Calculated properties

Crystal & Space group & System & Method & Result & measured \\
\hline
tetragonal AlB2N2P & I-4m2 & - & PBEsol on HSE06 bands + SOC & electron mobility at 300 K (mean over directions) 515.7 cm²/(V s); electron mobility at 300 K (in the basal plane) 690.5 cm²/(V s); electron mobility at 300 K (along c) 166.2 cm²/(V s); hole mobility at 300 K (mean over directions) 177.6 cm²/(V s); hole mobility at 300 K (in the basal plane) 225.4 cm²/(V s); hole mobility at 300 K (along c) 82.19 cm²/(V s) & - \\
trigonal BAlN2 & P3m1 & - & PBEsol on HSE06 bands + SOC & electron mobility at 300 K (mean over directions) 136.7 cm²/(V s); electron mobility at 300 K (in the basal plane) 97.36 cm²/(V s); electron mobility at 300 K (along c) 215.5 cm²/(V s) & - \\
GaBP2 & R3m & +3.6% shear strain between [0001] and [1-100] & PBEsol on HSE06 bands + SOC & electron mobility at 300 K (mean over directions) 532.5 cm²/(V s); hole mobility at 300 K (mean over directions) 519.6 cm²/(V s) & - \\
trigonal SrAlGeH & P3m1 & -1% isotropic strain within the (0001) plane & PBEsol on HSE06 bands + SOC & electron mobility at 300 K (mean over directions) 156.4 cm²/(V s); electron mobility at 300 K (in the strained plane, on average) 213.4 cm²/(V s); electron mobility at 300 K (normal to the strained plane) 42.50 cm²/(V s); hole mobility at 300 K (mean over directions) 223.7 cm²/(V s); hole mobility at 300 K (in the strained plane, on average) 260.6 cm²/(V s); hole mobility at 300 K (normal to the strained plane) 150.0 cm²/(V s) & - \\
cubic boron monoarsenide & F-43m & +2.4% isotropic strain within the (110) plane & PBEsol on HSE06 bands + SOC & electron mobility at 300 K (mean over directions) 1489 cm²/(V s); electron mobility at 300 K (in the strained plane, on average) 1619 cm²/(V s); electron mobility at 300 K (normal to the strained plane) 1230 cm²/(V s); hole mobility at 300 K (mean over directions) 4274 cm²/(V s); hole mobility at 300 K (in the strained plane, on average) 2475 cm²/(V s); hole mobility at 300 K (normal to the strained plane) 7871 cm²/(V s) & - \\
rhombohedral zinc silicon nitride & R3m & - & PBEsol on HSE06 bands + SOC & electron mobility at 300 K (mean over directions) 781.9 cm²/(V s); electron mobility at 300 K (in the basal plane) 923.8 cm²/(V s); electron mobility at 300 K (along c) 498.3 cm²/(V s); electron mobility at 300 K (in the strained plane, on average) 711.0 cm²/(V s); electron mobility at 300 K (normal to the strained plane) 923.8 cm²/(V s); hole mobility at 300 K (mean over directions) 50.86 cm²/(V s) & - \\
rutile tin(IV) oxide & P4_2/mnm & - & PBEsol on HSE06 bands + SOC & electron mobility at 300 K (mean over directions) 337.4 cm²/(V s); electron mobility at 300 K (in the basal plane) 289.4 cm²/(V s); electron mobility at 300 K (along c) 433.5 cm²/(V s); electron mobility at 300 K (in the strained plane, on average) 289.4 cm²/(V s); electron mobility at 300 K (normal to the strained plane) 433.5 cm²/(V s) & electron mobility = 240 cm²/(V s) (approximate), electron mobility = 255 cm²/(V s) (cassiterite, lattice mobility) \\
cadmium(II) telluride & - & -1.5% isotropic strain within the (110) plane & PBEsol on HSE06 bands + SOC & electron mobility at 300 K (mean over directions) 1314 cm²/(V s); electron mobility at 300 K (in the strained plane, on average) 1304 cm²/(V s); electron mobility at 300 K (normal to the strained plane) 1333 cm²/(V s); hole mobility at 300 K (mean over directions) 154.6 cm²/(V s); hole mobility at 300 K (in the strained plane, on average) 188.5 cm²/(V s); hole mobility at 300 K (normal to the strained plane) 86.86 cm²/(V s) & CdTe (F-43m): hole mobility = 100 cm²/(V s) (300 K, undoped); unstrained CdTe (F-43m): electron mobility = 1000 cm²/(V s) (298 K) \\
zinc-blende beryllium telluride & - & under uniaxial strain of -1% in the [111] direction & PBEsol on HSE06 bands + SOC & electron mobility at 300 K (mean over directions) 465.5 cm²/(V s); electron mobility at 300 K (along the stress) 428.6 cm²/(V s); electron mobility at 300 K (across the stress, on average) 484.0 cm²/(V s); hole mobility at 300 K (mean over directions) 873.5 cm²/(V s); hole mobility at 300 K (along the stress) 1416 cm²/(V s); hole mobility at 300 K (across the stress, on average) 602.4 cm²/(V s) & unstrained BeTe (zincblende, F-43m): hole mobility = 20 cm²/(V s) (298 K) \\
zinc-blende cadmium monosulfide & F-43m & - & PBEsol on HSE06 bands + SOC & electron mobility at 300 K (mean over directions) 384.9 cm²/(V s); electron mobility at 300 K (in the strained plane, on average) 384.9 cm²/(V s); electron mobility at 300 K (normal to the strained plane) 384.9 cm²/(V s); hole mobility at 300 K (mean over directions) 29.57 cm²/(V s); hole mobility at 300 K (in the strained plane, on average) 29.57 cm²/(V s); hole mobility at 300 K (normal to the strained plane) 29.57 cm²/(V s) & electron mobility = 20 cm²/(V s) (sphalerite); CdS (wurtzite, P63mc): hole mobility = 48 cm²/(V s) \\
orthorhombic silicon(IV) sulfide & - & under uniaxial strain of +2.4% in the [100] direction & PBEsol on HSE06 bands + SOC & electron mobility at 300 K (mean over directions) 68.99 cm²/(V s); electron mobility at 300 K (along the stress) 83.06 cm²/(V s); electron mobility at 300 K (across the stress, on average) 61.95 cm²/(V s); hole mobility at 300 K (mean over directions) 27.84 cm²/(V s); hole mobility at 300 K (along the stress) 35.80 cm²/(V s); hole mobility at 300 K (across the stress, on average) 23.86 cm²/(V s) & - \\
germanium & - & - & PBEsol on HSE06 bands + SOC & electron mobility at 300 K (mean over directions) 3280 cm²/(V s); hole mobility at 300 K (mean over directions) 1822 cm²/(V s) & electron mobility = 0.39 m²/(V s), or 3900 cm²/(V s) (diamond cubic, 298 K), hole mobility = 1900 cm²/(V s) (cubic, 300 K) \\